Ti2VC3 (Immm), (001) face, film thickness 13.5 Å
functional: PET-OMat-S (machine-learned potential)
surface energy: 3.19 J/m²

Zr4CN (Cmmm), (010) surface, 3.8 Å film
functional: GGA-PBE
remark: doubtful: it includes the strain energy of another functional's geometry
surface energy: 1.89 J/m²

hexagonal GeO2, (0001) face, film thickness 5.8 Å
functional: GGA-PBE
surface energy: 1.58 J/m²

TlBi (F-43m), (110) surface, 9.7 Å film
functional: GGA-PBEsol
remark: doubtful: the cells may differ in a second way, such as a distortion that only some of them made, so their differences needn't come from the stated change
surface energy: 0.24 J/m²

Li2BaGa2 (I4/mmm), (100) face, film thickness 9.9 Å
functional: rSCAN
remark: doubtful: it includes the strain energy of another functional's geometry
surface energy: 0.58 J/m²

ZnPt (P213), (001) surface, 7.3 Å film
functional: GGA-PBEsol
surface energy: 1.49 J/m²

NaCl-type ThS, (110) face, film thickness 4.0 Å
functional: DFT-LDA
surface energy: 1.58 J/m²

RhCo2 (Immm), (010) face, film thickness 3.6 Å
functional: MACE-MPA-0 (machine-learned potential)
surface energy: 2.28 J/m²

alpha-NaN3, (100) face, film thickness 14.8 Å
functional: MACE-MPA-0 (machine-learned potential)
remark: doubtful
surface energy: 0.28 J/m²

L10 NiCu (P4/mmm), (110) face, film thickness 10.5 Å
functional: GGA-PBEsol
surface energy: 2.25 J/m²

monoclinic In2Ge2O7, (110) face, film thickness 5.3 Å
functional: DFT-LDA
remark: doubtful: it includes the strain energy of another functional's geometry
surface energy: 1.29 J/m²

AlN (Fm-3m), (110) surface, 4.3 Å film
functional: LAK
remark: doubtful: it includes the strain energy of another functional's geometry
surface energy: 3.77 J/m²

WC-type MoN (P-6m2), (11-20) face, film thickness 4.3 Å
functional: SevenNet-0 (machine-learned potential)
surface energy: 1.56 J/m²

Cs2O (R-3m), (11-20) face, film thickness 6.4 Å
functional: r²SCAN
remark: doubtful: it includes the strain energy of another functional's geometry
surface energy: 0.22 J/m²

Ti3MoN2 (Imm2), (010) surface, 6.2 Å film
functional: r²SCAN
surface energy: 1.99 J/m²

Hg2SeTe (P3m1), (11-20) surface, 4.6 Å film
functional: SCAN
remark: doubtful: it includes the strain energy of another functional's geometry
surface energy: 0.09 J/m²

AlAs, (110) face, film thickness 14.2 Å
functional: PET-OMat-S (machine-learned potential)
surface energy: 0.71 J/m²

CdSbS2Cl (Pnma), (001) face, film thickness 12.8 Å
functional: PET-OMat-S (machine-learned potential)
surface energy: 0.21 J/m²

Ru3Ga (I4/mmm), (100) face, film thickness 5.6 Å
functional: DFT-LDA
remark: doubtful: it includes the strain energy of another functional's geometry
surface energy: 2.93 J/m²

B1 SrTe, (110) face, film thickness 11.7 Å
functional: vdW-DF
remark: doubtful: it includes the strain energy of another functional's geometry
surface energy: 0.71 J/m²

Ag2CuAl (Cm), (010) face, film thickness 7.4 Å
functional: PET-OMat-S (machine-learned potential)
surface energy: 1.14 J/m²

ZnHgTe2 (R3m), (11-20) face, film thickness 11.3 Å
functional: PBE+U
remark: doubtful: it includes the strain energy of another functional's geometry
surface energy: 0.15 J/m²

GeSiC (C2/m), (010) face, film thickness 3.4 Å
functional: DFT-LDA
remark: doubtful: it includes the strain energy of another functional's geometry
surface energy: 1.38 J/m²

HfGeO4 (Cmmm), (100) face, film thickness 6.5 Å
functional: DFT-LDA
surface energy: 1.01 J/m²